Calculated properties

Formula	Symmetry	System	Method	Remark	Result
GaAs(100)-(2×2), ending in As dimers with one H each	-	band of the bend of AsH bonded to As and two Ga (the lower in wavenumber of 2 such; 4 modes per cell), 1.3 nm² per periodic cell	GGA-PBEsol	not checked against measurements	infrared intensity I$_⊥$ (per cell, field perpendicular to the surface plane) 0.0 km/mol
otherwise clean Si$_{0.75}$Ge$_{0.25}$(001)-(2×1) coherently strained to Si (−1.0% strain)	-	reaction H* + H* → H2(g) (recombinative desorption) at neighbouring atoms of two dimers in one row (Si-H and Ge-H), in-plane supercell area 2.36 nm²	transition-state theory on RPBE//r2SCAN+rVV10	r2SCAN+rVV10 missed its lab check on barriers; one random arrangement of the alloy	log₁₀ of the first-order rate constant for barrier crossing at 400 °C, in s⁻¹ 3.0; log₁₀ of the first-order rate constant for barrier crossing at 600 °C, in s⁻¹ 5.4; log₁₀ of the first-order rate constant for barrier crossing at 800 °C, in s⁻¹ 6.8; log₁₀ of the first-order rate constant for barrier crossing at 1000 °C, in s⁻¹ 7.9
amorphous SiBCN containing 8 atomic percent hydrogen (modeled as Si$_{28}$B$_{24}$N$_{54}$C$_8$H$_{10}$)	-	reaction Si-N + NH3 → Si-NH2 + H-N of one molecule with one Si-N bond, for a single 1.71 Å bond selected for its low transition-state energy, attacked Si coordinated by 2 N and 1 C, leaving N by 3 Si at 112° and 114° to that bond	r2SCAN+rVV10	this method missed its lab check on reaction energies; the glass is a bond-switching model; this glass's gap and easiest reactions may be those of defects; the attacked bond doesn't fully break	reaction energy relative to the gas-phase molecule and the pristine glass (negative = exothermic) -0.97 eV
gas-phase silylation reaction VOCl$_3$ + Si$_2$H$_6$ → VO(SiH$_3$)Cl$_2$ + SiH$_3$Cl	-	-	ωB97X-D3(BJ)	-	length of the first reactant's vanadium–chlorine bond undergoing reaction 2.12 Å; Mayer bond order (MBO) of the reactive V–Cl bond in the first reactant 1.12; q(V) (Hirshfeld, reactant 1) 0.45 e; r_Si–Si (reacting bond, reactant 2) 2.33 Å; MBO(Si–Si) for the reacting bond in the second reactant 0.95; reaction-site Si charge in the second reactant from Hirshfeld population analysis 0.2 e
one additional Mg atom in an sp²-bonded amorphous BN network	-	in charge state 0, mean value across supercells	HSE06 on r2SCAN geometries	not checked against measurements; the glass is a bond-switching model; may be too low, as a lower state was found	migration barrier over 10 Å from the lowest-energy site 2.64 eV
cubic AlAs	-	Ge substituting for Al, charge +1, atom: As with 1 Ge at 2.46 Å and 3 Al at 2.49 Å, 2.5 Å from the defect	PBEsol ΔSCF on r2SCAN geometries	such values missed their lab check	As 3d binding energy shift with respect to the pristine bulk 0.66 eV
imidazole adsorbed on Ru(0001), with a quarter layer of O in hcp hollows (2×2)	-	coverage 0.99 per nm², intact	vdW-DF2	-	shortest adsorbate–surface N–Ru distance 2.27 Å
Cd$_2$Lu	P6/mmm	-	r2SCAN+SOC	not checked against measurements; the lattice has imaginary phonons at 295 K in one or more functionals	Sharvin conductance per unit area through the (0001) plane 0.817 ×10¹⁵ S/m²; Sharvin conductance per unit area through the (10-10) plane 0.585 ×10¹⁵ S/m²; Sharvin conductance per unit area through the (11-20) plane 0.604 ×10¹⁵ S/m²; Sharvin conductance per unit area through the (10-11) plane 0.791 ×10¹⁵ S/m²; ballistic conductance per area, mean over all planes 0.706 ×10¹⁵ S/m²
reaction of H$_3$O⁺(aq) with the low-k SiOCH model cluster Si(CH$_3$)$_3$-CH$_3$ that hydrolyzes the Si–C bond	-	3 extra explicit H2O, [etchant] = 1 M, dissociative mechanism	DLPNO-CCSD(T)/CBS//B3LYP-D4 plus ωB97M-V/SMD solvation	this method missed its lab check; probably too high, as the hydronium must stay beside the bond	free energy of activation ΔG$_{act}$ (25 °C, max. rise from reactants or any prior minimum) 166.1 kJ mol⁻¹; per-bond log10 TST rate (rate in s⁻¹) for 1 M etchant at T = 25 °C -16.3
dissociation of adsorbed BBB into adsorbed B2 and B on Rh(211)	-	-	r2SCAN+rVV10//rev-vdW-DF2	not checked against measurements; the surface itself rearranges; the slab's lower magnetic state isn't used	reaction energy at infinite separation of the adsorbed species -0.43 eV
single Zr atom on freestanding monolayer 1H-MoS$_2$ with a V_Mo defect	-	relaxed adsorbed position, 80 atoms per periodic cell of the sheet	r2SCAN+rVV10	-	E$_{HOMO}$ vs. vacuum level on the side with the atom -6.06 eV; E$_{LUMO}$ vs. vacuum level on the side with the atom -5.79 eV
the gas-phase dissociation BH(OiPr) → BH + OiPr	-	-	CCSD(T)//ωB97X-D3(BJ)	not checked against measurements	BDE at 0 K 5.08 eV
Cu(111) with adsorbed AlH	-	-	rev-vdW-DF2	-	shortest Al-Cu distance (adsorbate Al, surface Cu) 2.42 Å; intra-adsorbate Al–H bond length 1.59 Å
alpha-quartz O$_2$Si	-	B substituting for Si complexed with the Na interstitial, charge 0, C1 symmetry, local vibrational mode: the 2nd highest of 3, in a phonon gap	PBEsol at r2SCAN's lattice	its lab check passed, but had no case like this	harm. freq. 943 1/cm
SiH4 adsorbed on GaN(0001), with OH on three in four of the top Ga atoms and H2O on the rest	-	coverage 0.95 per nm², reacted: split into SiOH4 (with OH from the surface, unbound) and H (on Ga), 1 Si-H bond opened	r2SCAN+rVV10	not checked against measurements; the slab has an unscreened polarization field; the surface is metastable, as it has a lower form; other products may be lower	E$_{ads}$ for reactive adsorption from the gas phase (negative if exothermic) -0.76 eV
otherwise H-terminated Si(110)	-	band of the rock of SiH3 bonded to Si (2 modes per cell) at the reacting site after the step Si2H6(g) → Si2H5* + H* (at two bonded surface atoms (bare Ge and bare Ge)), 1.3 nm² per periodic cell	GGA-PBEsol	not checked against measurements; the product may have lower forms	infrared intensity I$_⊥$ (per cell, field perpendicular to the surface plane) 7.2 km/mol